First-principles data

Compound	Symmetry	Case	Theory	Remark	Result
monoclinic HfO2	-	V(O)-Mg(Hf) associate, 3-fold Hf-coordinated O site, mean distance 2.08 Å, total magnetic moment 0 μB for q = 0 and 1 μB for q = -1, metastable configuration for q = 0	DD-r2SCAN	such values missed their lab check	relaxation energy in charge state 0, from the equilibrium geometry of charge state -1 1.26 eV; mean number of phonons emitted (Huang–Rhys factor) on relaxing in charge state 0 from the charge -1 geometry 39; effective harmonic phonon energy of the q = 0 potential energy curve in the 0/-1 configuration coordinate diagram 27 meV; relaxation energy in charge state -1, from the equilibrium geometry of charge state 0 1.21 eV; mean number of phonons emitted (Huang–Rhys factor) on relaxing in charge state -1 from the charge 0 geometry 37; effective harmonic phonon energy of the q = -1 potential energy curve in the 0/-1 configuration coordinate diagram 27 meV
bixbyite In2O3	No. 206	Se(O), total magnetic moment 1 μB for q = +5 and 0 μB for q = +4	hybrid DFT (HSE06)	it has rearranged away from the named sites; one charge is never the lowest (negative U); an unsure charge correction; such values missed their lab check	relaxation energy in charge state +5, from the equilibrium geometry of charge state +4 0.90 eV; mean number of phonons emitted (Huang–Rhys factor) on relaxing in charge state +5 from the charge +4 geometry 33; effective harmonic phonon energy of the q = +5 potential energy curve in the +5/+4 configuration coordinate diagram 23 meV; relaxation energy in charge state +4, from the equilibrium geometry of charge state +5 0.99 eV; mean number of phonons emitted (Huang–Rhys factor) on relaxing in charge state +4 from the charge +5 geometry 37; effective harmonic phonon energy of the q = +4 potential energy curve in the +5/+4 configuration coordinate diagram 23 meV
InGaZnO4	No. 10	O(i)-O(i) associate, cation-ordered structure, total magnetic moment 1 μB for q = -1 and 0 μB for q = -2	DFT (r2SCAN)	one charge is never the lowest (negative U); the pair isn't bound at some charges; such values missed their lab check	relaxation energy in charge state -1, from the equilibrium geometry of charge state -2 0.75 eV; mean number of phonons emitted (Huang–Rhys factor) on relaxing in charge state -1 from the charge -2 geometry 32; effective harmonic phonon energy of the q = -1 potential energy curve in the -1/-2 configuration coordinate diagram 17 meV; relaxation energy in charge state -2, from the equilibrium geometry of charge state -1 1.03 eV; mean number of phonons emitted (Huang–Rhys factor) on relaxing in charge state -2 from the charge -1 geometry 44; effective harmonic phonon energy of the q = -2 potential energy curve in the -1/-2 configuration coordinate diagram 19 meV
cubic Y2O3	-	Ti(Y), at the Y site with 6 O neighbors (average distance 2.28 Å), spin moment 1 μB in the 0 charge state and 2 μB in the -1 charge state	DFT (r2SCAN)	from an extrapolated curve; such values missed their lab check	relaxation energy in charge state -1, from the equilibrium geometry of charge state 0 0.87 eV; mean number of phonons emitted (Huang–Rhys factor) on relaxing in charge state -1 from the charge 0 geometry 16
β-Si3N4	-	Si(N)-Mg(Si) associate, 3-fold Si-coordinated N site, mean distance 1.73 Å, total magnetic moment 1 μB for q = 0 and 0 μB for q = -1, metastable configuration for q = -1	DFT (r2SCAN)	such values missed their lab check	relaxation energy in charge state 0, from the equilibrium geometry of charge state -1 0.85 eV; mean number of phonons emitted (Huang–Rhys factor) on relaxing in charge state 0 from the charge -1 geometry 17; effective harmonic phonon energy of the q = 0 potential energy curve in the 0/-1 configuration coordinate diagram 41 meV; relaxation energy in charge state -1, from the equilibrium geometry of charge state 0 0.83 eV; mean number of phonons emitted (Huang–Rhys factor) on relaxing in charge state -1 from the charge 0 geometry 16; effective harmonic phonon energy of the q = -1 potential energy curve in the 0/-1 configuration coordinate diagram 42 meV
3C-SiC	F-43m	Sc on Si's site, net spin 0 μB at charge +1 and 1 μB at charge 0	DD-r2SCAN	the spin is unsure; may be a broken-symmetry spin state; from an extrapolated curve; such values missed their lab check	relaxation energy in charge state +1, from the equilibrium geometry of charge state 0 0.44 eV; mean number of phonons emitted (Huang–Rhys factor) on relaxing in charge state +1 from the charge 0 geometry 8.4
rhombohedral LaAlO3	-	V(Al), total magnetic moment 1 μB for q = -2 and 0 μB for q = -3	HISS	one charge is never the lowest (negative U); from an extrapolated curve; such values missed their lab check	relaxation energy in charge state -2, from the equilibrium geometry of charge state -3 1.32 eV; mean number of phonons emitted (Huang–Rhys factor) on relaxing in charge state -2 from the charge -3 geometry 43
GaAs	-	Pd(Ga), total magnetic moment 2 μB for q = +1 and 3 μB for q = 0	HISS	the spin is unsure; such values missed their lab check	relaxation energy in charge state +1, from the equilibrium geometry of charge state 0 0.08 eV; mean number of phonons emitted (Huang–Rhys factor) on relaxing in charge state +1 from the charge 0 geometry 5.4; effective harmonic phonon energy of the q = +1 potential energy curve in the +1/0 configuration coordinate diagram 13 meV; relaxation energy in charge state 0, from the equilibrium geometry of charge state +1 0.10 eV; mean number of phonons emitted (Huang–Rhys factor) on relaxing in charge state 0 from the charge +1 geometry 6.1; effective harmonic phonon energy of the q = 0 potential energy curve in the +1/0 configuration coordinate diagram 15 meV
AlAs	-	Cr(Al), total magnetic moment 2 μB for q = +1 and 3 μB for q = 0	HISS	may be a broken-symmetry spin state; such values missed their lab check	relaxation energy in charge state +1, from the equilibrium geometry of charge state 0 0.18 eV; mean number of phonons emitted (Huang–Rhys factor) on relaxing in charge state +1 from the charge 0 geometry 11; effective harmonic phonon energy of the q = +1 potential energy curve in the +1/0 configuration coordinate diagram 16 meV; relaxation energy in charge state 0, from the equilibrium geometry of charge state +1 0.19 eV; mean number of phonons emitted (Huang–Rhys factor) on relaxing in charge state 0 from the charge +1 geometry 11; effective harmonic phonon energy of the q = 0 potential energy curve in the +1/0 configuration coordinate diagram 16 meV
GaSb	-	Sb(Ga), total magnetic moment 0 μB for q = +2 and 1 μB for q = +1	DD-r2SCAN	such values missed their lab check	relaxation energy in charge state +2, from the equilibrium geometry of charge state +1 0.09 eV; mean number of phonons emitted (Huang–Rhys factor) on relaxing in charge state +2 from the charge +1 geometry 6.5; effective harmonic phonon energy of the q = +2 potential energy curve in the +2/+1 configuration coordinate diagram 13 meV; relaxation energy in charge state +1, from the equilibrium geometry of charge state +2 0.09 eV; mean number of phonons emitted (Huang–Rhys factor) on relaxing in charge state +1 from the charge +2 geometry 6.4; effective harmonic phonon energy of the q = +1 potential energy curve in the +2/+1 configuration coordinate diagram 13 meV
zinc-blende GaP	F-43m	vacancy of Ga, net spin 2 μB at charge -1 and 1 μB at charge -2	DD-r2SCAN	such values missed their lab check	relaxation energy in charge state -1, from the equilibrium geometry of charge state -2 0.19 eV; mean number of phonons emitted (Huang–Rhys factor) on relaxing in charge state -1 from the charge -2 geometry 11; effective harmonic phonon energy of the q = -1 potential energy curve in the -1/-2 configuration coordinate diagram 15 meV; relaxation energy in charge state -2, from the equilibrium geometry of charge state -1 0.23 eV; mean number of phonons emitted (Huang–Rhys factor) on relaxing in charge state -2 from the charge -1 geometry 13; effective harmonic phonon energy of the q = -2 potential energy curve in the -1/-2 configuration coordinate diagram 17 meV
GaN	-	V(N)-S(N) associate, total magnetic moment 0 μB for q = +2 and 1 μB for q = +1	DFT (r2SCAN)	the pair isn't bound at some charges; such values missed their lab check	relaxation energy in charge state +2, from the equilibrium geometry of charge state +1 0.71 eV; mean number of phonons emitted (Huang–Rhys factor) on relaxing in charge state +2 from the charge +1 geometry 27; effective harmonic phonon energy of the q = +2 potential energy curve in the +2/+1 configuration coordinate diagram 22 meV; relaxation energy in charge state +1, from the equilibrium geometry of charge state +2 0.65 eV; mean number of phonons emitted (Huang–Rhys factor) on relaxing in charge state +1 from the charge +2 geometry 24; effective harmonic phonon energy of the q = +1 potential energy curve in the +2/+1 configuration coordinate diagram 23 meV
Ge	-	N(Ge)-Al(Ge) associate, total magnetic moment 1 μB for q = -1 and 0 μB for q = -2	hybrid DFT (HSE06)	one charge is never the lowest (negative U); such values missed their lab check	relaxation energy in charge state -1, from the equilibrium geometry of charge state -2 0.37 eV; mean number of phonons emitted (Huang–Rhys factor) on relaxing in charge state -1 from the charge -2 geometry 23; effective harmonic phonon energy of the q = -1 potential energy curve in the -1/-2 configuration coordinate diagram 16 meV; relaxation energy in charge state -2, from the equilibrium geometry of charge state -1 0.29 eV; mean number of phonons emitted (Huang–Rhys factor) on relaxing in charge state -2 from the charge -1 geometry 20; effective harmonic phonon energy of the q = -2 potential energy curve in the -1/-2 configuration coordinate diagram 15 meV
Si	-	Si(i)-Sb(Si) associate, m = 0 μB (q = +1) and 1 μB (q = 0), metastable geometry for q = +1 and 0	HISS	such values missed their lab check	relaxation energy in charge state +1, from the equilibrium geometry of charge state 0 0.08 eV; mean number of phonons emitted (Huang–Rhys factor) on relaxing in charge state +1 from the charge 0 geometry 3.5; effective harmonic phonon energy of the q = +1 potential energy curve in the +1/0 configuration coordinate diagram 22 meV; relaxation energy in charge state 0, from the equilibrium geometry of charge state +1 0.07 eV; mean number of phonons emitted (Huang–Rhys factor) on relaxing in charge state 0 from the charge +1 geometry 3.4; effective harmonic phonon energy of the q = 0 potential energy curve in the +1/0 configuration coordinate diagram 22 meV
zinc-blende InP	F-43m	Sb on In's site, net spin 1 μB at charge +1 and 0 μB at charge 0	DD-r2SCAN	such values missed their lab check	relaxation energy in charge state +1, from the equilibrium geometry of charge state 0 0.19 eV; mean number of phonons emitted (Huang–Rhys factor) on relaxing in charge state +1 from the charge 0 geometry 8.7; effective harmonic phonon energy of the q = +1 potential energy curve in the +1/0 configuration coordinate diagram 20 meV; relaxation energy in charge state 0, from the equilibrium geometry of charge state +1 0.19 eV; mean number of phonons emitted (Huang–Rhys factor) on relaxing in charge state 0 from the charge +1 geometry 8.7; effective harmonic phonon energy of the q = 0 potential energy curve in the +1/0 configuration coordinate diagram 20 meV
diamond (C)	-	Cd(C), total magnetic moment 2 μB for q = 0 and 1 μB for q = -1	DD-r2SCAN	such values missed their lab check	relaxation energy in charge state 0, from the equilibrium geometry of charge state -1 0.12 eV; mean number of phonons emitted (Huang–Rhys factor) on relaxing in charge state 0 from the charge -1 geometry 2.4; effective harmonic phonon energy of the q = 0 potential energy curve in the 0/-1 configuration coordinate diagram 51 meV; relaxation energy in charge state -1, from the equilibrium geometry of charge state 0 0.13 eV; mean number of phonons emitted (Huang–Rhys factor) on relaxing in charge state -1 from the charge 0 geometry 2.4; effective harmonic phonon energy of the q = -1 potential energy curve in the 0/-1 configuration coordinate diagram 54 meV
hexagonal La2O3	P-3m1	Si on La's site, net spin 0 μB at charge +1 and 1 μB at charge 0	DD-r2SCAN	one charge is never the lowest (negative U); depends on the cell's size; such values missed their lab check	relaxation energy in charge state +1, from the equilibrium geometry of charge state 0 1.11 eV; mean number of phonons emitted (Huang–Rhys factor) on relaxing in charge state +1 from the charge 0 geometry 36; effective harmonic phonon energy of the q = +1 potential energy curve in the +1/0 configuration coordinate diagram 26 meV; effective harmonic phonon energy of the q = 0 potential energy curve in the +1/0 configuration coordinate diagram 26 meV
corundum (Al2O3)	-	W(Al), total magnetic moment 1 μB for q = +2 and 2 μB for q = +1	DD-r2SCAN	a lower state was found; such values missed their lab check	relaxation energy in charge state +2, from the equilibrium geometry of charge state +1 1.25 eV; mean number of phonons emitted (Huang–Rhys factor) on relaxing in charge state +2 from the charge +1 geometry 15; effective harmonic phonon energy of the q = +2 potential energy curve in the +2/+1 configuration coordinate diagram 77 meV; relaxation energy in charge state +1, from the equilibrium geometry of charge state +2 1.29 eV; mean number of phonons emitted (Huang–Rhys factor) on relaxing in charge state +1 from the charge +2 geometry 16; effective harmonic phonon energy of the q = +1 potential energy curve in the +2/+1 configuration coordinate diagram 75 meV
AlN	-	Mo(Al), total magnetic moment 0 μB for q = +3 and 1 μB for q = +2	hybrid DFT (HSE06)	such values missed their lab check	relaxation energy in charge state +3, from the equilibrium geometry of charge state +2 0.78 eV; mean number of phonons emitted (Huang–Rhys factor) on relaxing in charge state +3 from the charge +2 geometry 11; effective harmonic phonon energy of the q = +3 potential energy curve in the +3/+2 configuration coordinate diagram 62 meV; relaxation energy in charge state +2, from the equilibrium geometry of charge state +3 0.78 eV; mean number of phonons emitted (Huang–Rhys factor) on relaxing in charge state +2 from the charge +3 geometry 11; effective harmonic phonon energy of the q = +2 potential energy curve in the +3/+2 configuration coordinate diagram 61 meV
ordered Ga0.875Al0.125As	No. 216	Bi(Ga), atomically ordered alloy, substitution at the 4a Wyckoff site, 4 neighbouring As atoms, average site–As distance 2.46 Å	DD-RSH-CAM	unreliable, as a larger cell changes the relaxation energy greatly	structural relaxation energy after a defect of charge 0 captures a hole 0.18 eV; mean phonon energy of the q → q + 1 hole-capture transition with q = 0 21 meV
ordered Hf0.5Zr0.5O2	No. 7	C(O), on the O sublattice with 2 Hf and 2 Zr neighbours, average bond length 2.19 Å, total magnetization 1 μB for q = +5 and 0 μB for q = +4	DFT (r2SCAN)	it has rearranged away from the named sites; one charge is never the lowest (negative U); an unsure charge correction; a lower structure may be missing; such values missed their lab check	relaxation energy in charge state +5, from the equilibrium geometry of charge state +4 1.40 eV; mean number of phonons emitted (Huang–Rhys factor) on relaxing in charge state +5 from the charge +4 geometry 31; effective harmonic phonon energy of the q = +5 potential energy curve in the +5/+4 configuration coordinate diagram 40 meV; relaxation energy in charge state +4, from the equilibrium geometry of charge state +5 1.51 eV; mean number of phonons emitted (Huang–Rhys factor) on relaxing in charge state +4 from the charge +5 geometry 31; effective harmonic phonon energy of the q = +4 potential energy curve in the +5/+4 configuration coordinate diagram 45 meV
ZnO	-	H(i)-F(O) associate, total magnetic moment 1 μB for q = +1 and 0 μB for q = 0	HISS	one charge is never the lowest (negative U); the pair isn't bound at some charges; such values missed their lab check	relaxation energy in charge state +1, from the equilibrium geometry of charge state 0 1.48 eV; relaxation energy in charge state 0, from the equilibrium geometry of charge state +1 1.61 eV
rutile SnO2	No. 136	N(O), total magnetic moment 1 μB for q = 0 and 0 μB for q = -1	HISS	such values missed their lab check	relaxation energy in charge state 0, from the equilibrium geometry of charge state -1 1.12 eV; mean number of phonons emitted (Huang–Rhys factor) on relaxing in charge state 0 from the charge -1 geometry 28; effective harmonic phonon energy of the q = 0 potential energy curve in the 0/-1 configuration coordinate diagram 34 meV; relaxation energy in charge state -1, from the equilibrium geometry of charge state 0 1.11 eV; mean number of phonons emitted (Huang–Rhys factor) on relaxing in charge state -1 from the charge 0 geometry 27; effective harmonic phonon energy of the q = -1 potential energy curve in the 0/-1 configuration coordinate diagram 36 meV
alpha-quartz SiO2	P3221	Ge on Si's site next to a vacancy of O, net spin 1 μB at charge +1 and 0 μB at charge 0, in a metastable form at charge 0	DFT (r2SCAN)	one charge is never the lowest (negative U); such values missed their lab check	relaxation energy in charge state +1, from the equilibrium geometry of charge state 0 1.35 eV; mean number of phonons emitted (Huang–Rhys factor) on relaxing in charge state +1 from the charge 0 geometry 40; effective harmonic phonon energy of the q = +1 potential energy curve in the +1/0 configuration coordinate diagram 28 meV; relaxation energy in charge state 0, from the equilibrium geometry of charge state +1 1.50 eV; mean number of phonons emitted (Huang–Rhys factor) on relaxing in charge state 0 from the charge +1 geometry 42; effective harmonic phonon energy of the q = 0 potential energy curve in the +1/0 configuration coordinate diagram 30 meV
ZrSiO4	I41/amd	vacancy of O, net spin 0 μB at charge 0 and 1 μB at charge -1	hybrid DFT (HSE06)	from an extrapolated curve; such values missed their lab check	relaxation energy in charge state -1, from the equilibrium geometry of charge state 0 0.76 eV; mean number of phonons emitted (Huang–Rhys factor) on relaxing in charge state -1 from the charge 0 geometry 15
rutile GeO2	-	N(O), total spin moment of 0 μB in the +5 charge state and 1 μB in the +4 charge state, with a metastable structure in the +4 charge state	hybrid DFT (HSE06)	it has rearranged away from the named sites; the same atoms are lower as another defect; an unsure charge correction; such values missed their lab check	relaxation energy in charge state +5, from the equilibrium geometry of charge state +4 1.41 eV; mean number of phonons emitted (Huang–Rhys factor) on relaxing in charge state +5 from the charge +4 geometry 32; effective harmonic phonon energy of the q = +5 potential energy curve in the +5/+4 configuration coordinate diagram 39 meV; effective harmonic phonon energy of the q = +4 potential energy curve in the +5/+4 configuration coordinate diagram 39 meV; emission FWHM at 0 K for hole capture in charge state +4 0.64 eV
BN	No. 216	B(i), total spin moment of 0 μB in the +1 charge state and 1 μB in the 0 charge state, with a metastable structure in the 0 charge state	DD-r2SCAN	such values missed their lab check	relaxation energy in charge state +1, from the equilibrium geometry of charge state 0 0.91 eV; mean number of phonons emitted (Huang–Rhys factor) on relaxing in charge state +1 from the charge 0 geometry 9.3; effective harmonic phonon energy of the q = +1 potential energy curve in the +1/0 configuration coordinate diagram 91 meV; relaxation energy in charge state 0, from the equilibrium geometry of charge state +1 0.58 eV; mean number of phonons emitted (Huang–Rhys factor) on relaxing in charge state 0 from the charge +1 geometry 6.3; effective harmonic phonon energy of the q = 0 potential energy curve in the +1/0 configuration coordinate diagram 81 meV
zincblende Si0.5Ge0.5	-	V(Si)-B(Si) associate, ordered compound, not a random alloy, M_tot(q = 0) = 1 μB, M_tot(q = -1) = 2 μB	hybrid DFT (HSE06)	the spin is unsure; such values missed their lab check	relaxation energy in charge state 0, from the equilibrium geometry of charge state -1 0.11 eV; mean number of phonons emitted (Huang–Rhys factor) on relaxing in charge state 0 from the charge -1 geometry 11; effective harmonic phonon energy of the q = 0 potential energy curve in the 0/-1 configuration coordinate diagram 10 meV; relaxation energy in charge state -1, from the equilibrium geometry of charge state 0 0.14 eV; mean number of phonons emitted (Huang–Rhys factor) on relaxing in charge state -1 from the charge 0 geometry 13; effective harmonic phonon energy of the q = -1 potential energy curve in the 0/-1 configuration coordinate diagram 11 meV
CdTe	-	Cu(Cd), total magnetic moment 1 μB for q = 0 and 0 μB for q = -1	HISS	from an extrapolated curve; such values missed their lab check	relaxation energy in charge state 0, from the equilibrium geometry of charge state -1 0.11 eV; mean number of phonons emitted (Huang–Rhys factor) on relaxing in charge state 0 from the charge -1 geometry 10
monoclinic ZrO2	P21/c	N on O's site, on the O site with 3 Zr neighbours at a mean 2.09 Å, net spin 1 μB at charge 0 and 0 μB at charge -1, in a metastable form at charge -1	DFT (r2SCAN)	one charge is never the lowest (negative U); such values missed their lab check	relaxation energy in charge state 0, from the equilibrium geometry of charge state -1 1.00 eV; mean number of phonons emitted (Huang–Rhys factor) on relaxing in charge state 0 from the charge -1 geometry 22; effective harmonic phonon energy of the q = 0 potential energy curve in the 0/-1 configuration coordinate diagram 38 meV; relaxation energy in charge state -1, from the equilibrium geometry of charge state 0 1.06 eV; mean number of phonons emitted (Huang–Rhys factor) on relaxing in charge state -1 from the charge 0 geometry 23; effective harmonic phonon energy of the q = -1 potential energy curve in the 0/-1 configuration coordinate diagram 40 meV
CuAu-I ordered In0.5Ga0.5As	No. 115	Ag(Ga), total magnetic moment 0 μB for q = 0 and 1 μB for q = -1	HISS	the spin is unsure; such values missed their lab check	relaxation energy in charge state 0, from the equilibrium geometry of charge state -1 0.07 eV; mean number of phonons emitted (Huang–Rhys factor) on relaxing in charge state 0 from the charge -1 geometry 5.2; effective harmonic phonon energy of the q = 0 potential energy curve in the 0/-1 configuration coordinate diagram 12 meV; relaxation energy in charge state -1, from the equilibrium geometry of charge state 0 0.09 eV; mean number of phonons emitted (Huang–Rhys factor) on relaxing in charge state -1 from the charge 0 geometry 5.9; effective harmonic phonon energy of the q = -1 potential energy curve in the 0/-1 configuration coordinate diagram 14 meV
antiferrodistortive SrTiO3	-	Rh(Ti), total magnetic moment 2 μB for q = +1 and 1 μB for q = 0	hybrid DFT (HSE06)	depends on the cell's size; may include a distortion of the host itself; such values missed their lab check	relaxation energy in charge state +1, from the equilibrium geometry of charge state 0 0.84 eV; mean number of phonons emitted (Huang–Rhys factor) on relaxing in charge state +1 from the charge 0 geometry 17; effective harmonic phonon energy of the q = +1 potential energy curve in the +1/0 configuration coordinate diagram 39 meV; relaxation energy in charge state 0, from the equilibrium geometry of charge state +1 0.89 eV; mean number of phonons emitted (Huang–Rhys factor) on relaxing in charge state 0 from the charge +1 geometry 18; effective harmonic phonon energy of the q = 0 potential energy curve in the +1/0 configuration coordinate diagram 40 meV